6-atom tungsten cluster supported on fluorinated α-Al<sub>2</sub>O<sub>3</sub>(0001) at a bridging fluorine coverage of 15.3 nm⁻², most stable three-dimensional or standing geometry
functional: r2SCAN+rVV10
shortest W-W bond length in the cluster: 2.36 angstrom
nearest-neighbour distance to surface F: 2.35 angstrom
total Bader charge of the cluster: 0.09 e
net Hirshfeld spin moment of the cluster: 2.0 Bohr magnetons
adhesion energy relative to the free cluster frozen in its supported geometry (positive = bound): 0.83 eV

W 2-atom cluster on α-cristobalite SiO<sub>2</sub>(101) with 4.9 Cl per square nanometre, most stable three-dimensional or standing geometry
functional: r2SCAN+rVV10
shortest W-W bond length in the cluster: 2.11 angstrom
nearest-neighbour distance to surface Cl: 2.79 angstrom
total Bader charge of the cluster: 0.12 e
net Hirshfeld spin moment of the cluster: 0.3 Bohr magnetons
adhesion energy relative to the free cluster frozen in its supported geometry (positive = bound): 0.56 eV

5-atom W cluster on TiN(111) terminated by a complete NH layer at the positions of the next N layer, most stable three-dimensional or standing geometry
functional: r2SCAN+rVV10
remark: an idealized termination
shortest W-W bond length in the cluster: 2.31 angstrom
nearest-neighbour distance to surface N: 2.04 angstrom
total Bader charge of the cluster: 2.41 e
net Hirshfeld spin moment of the cluster: 0.4 Bohr magnetons
adhesion energy relative to the free cluster frozen in its supported geometry (positive = bound): 9.04 eV

a 4-atom W cluster on Ru(0001), lowest flat-lying form
functional: r2SCAN+rVV10
shortest W-W bond length in the cluster: 2.45 angstrom
nearest-neighbour distance to surface Ru: 2.37 angstrom
total Bader charge of the cluster: 1.32 e
net Hirshfeld spin moment of the cluster: 0.0 Bohr magnetons
adhesion energy relative to the free cluster frozen in its supported geometry (positive = bound): 17.22 eV

a 3-atom W cluster on bare wurtzite ZnO(10-10), lowest flat-lying form
functional: r2SCAN+rVV10
shortest W-W bond length in the cluster: 2.34 angstrom
nearest-neighbour distance to surface O: 1.94 angstrom
total Bader charge of the cluster: 0.99 e
net Hirshfeld spin moment of the cluster: 1.7 Bohr magnetons
adhesion energy relative to the free cluster frozen in its supported geometry (positive = bound): 6.57 eV

W3/MoS<sub>2</sub> monolayer, freestanding, with 1 in 16 top S atoms vacant, most stable three-dimensional or standing geometry
functional: r2SCAN+rVV10
shortest W-W bond length in the cluster: 2.21 angstrom
nearest-neighbour distance to surface S: 2.41 angstrom
total Bader charge of the cluster: 1.05 e
net Hirshfeld spin moment of the cluster: 0.1 Bohr magnetons
adhesion energy relative to the free cluster frozen in its supported geometry (positive = bound): 6.54 eV

supported W_6 cluster on 1L PtSe<sub>2</sub> (1T polytype), lowest-energy flat-lying configuration
functional: r2SCAN+rVV10
remark: the flat form isn't level
shortest W-W bond length in the cluster: 2.27 angstrom
nearest-neighbour distance to surface Se: 2.37 angstrom
total Bader charge of the cluster: 1.82 e
net Hirshfeld spin moment of the cluster: 0.4 Bohr magnetons
adhesion energy relative to the free cluster frozen in its supported geometry (positive = bound): 7.62 eV

W_2 on unpassivated Si(100) p(2×2) (buckled-dimer reconstruction), lowest-energy flat-lying configuration
functional: r2SCAN+rVV10
remark: may include a change of the surface itself
shortest W-W bond length in the cluster: 2.33 angstrom
nearest-neighbour distance to surface Si: 2.53 angstrom
total Bader charge of the cluster: 0.87 e
net Hirshfeld spin moment of the cluster: 1.0 Bohr magnetons
adhesion energy relative to the free cluster frozen in its supported geometry (positive = bound): 8.61 eV

clean GaN(10-10) surface with an adsorbed W_2 cluster, most stable three-dimensional or standing geometry
functional: r2SCAN+rVV10
shortest W-W bond length in the cluster: 2.26 angstrom
nearest-neighbour distance to surface N: 1.95 angstrom
total Bader charge of the cluster: 0.86 e
net Hirshfeld spin moment of the cluster: 2.5 Bohr magnetons
adhesion energy relative to the free cluster frozen in its supported geometry (positive = bound): 3.95 eV

a 3-atom W cluster on β-Si3N4(0001) with 6.0 Si-H and 6.0 NH per nm², lowest form found, including any reaction with the surface
functional: r2SCAN+rVV10
remark: it reacts with the surface, and a lower structure may well be missing
shortest W-W bond length in the cluster: 2.40 angstrom
nearest-neighbour distance to surface H: 1.85 angstrom
total Bader charge of the cluster: 2.26 e
net Hirshfeld spin moment of the cluster: 1.8 Bohr magnetons
adhesion energy relative to the free cluster frozen in its supported geometry (positive = bound): 7.31 eV

adsorbed W cluster of size n = 6 on Rh(111), most stable three-dimensional or standing geometry
functional: GGA-PBEsol
shortest W-W bond length in the cluster: 2.42 angstrom
nearest-neighbour distance to surface Rh: 2.45 angstrom
total Bader charge of the cluster: 2.15 e
net Hirshfeld spin moment of the cluster: 0.0 Bohr magnetons
adhesion energy relative to the free cluster frozen in its supported geometry (positive = bound): 20.10 eV

5-atom W nanocluster on adsorbate-free beta-Mo<sub>2</sub>N(001), lowest-energy flat-lying configuration
functional: GGA-PBEsol
shortest W-W bond length in the cluster: 2.44 angstrom
nearest-neighbour distance to surface N: 2.01 angstrom
total Bader charge of the cluster: 0.25 e
net Hirshfeld spin moment of the cluster: 0.0 Bohr magnetons
adhesion energy relative to the free cluster frozen in its supported geometry (positive = bound): 18.81 eV

a 3-atom W cluster on monolayer WS2, lowest heaped or upright form
functional: r2SCAN+rVV10
shortest W-W bond length in the cluster: 2.19 angstrom
nearest-neighbour distance to surface S: 2.36 angstrom
total Bader charge of the cluster: 0.94 e
net Hirshfeld spin moment of the cluster: 0.0 Bohr magnetons
adhesion energy relative to the free cluster frozen in its supported geometry (positive = bound): 3.00 eV

a 5-atom W cluster on monolayer MoTe2, lowest heaped or upright form
functional: r2SCAN+rVV10
shortest W-W bond length in the cluster: 2.33 angstrom
nearest-neighbour distance to surface Te: 2.79 angstrom
total Bader charge of the cluster: 0.82 e
net Hirshfeld spin moment of the cluster: 0.8 Bohr magnetons
adhesion energy relative to the free cluster frozen in its supported geometry (positive = bound): 4.27 eV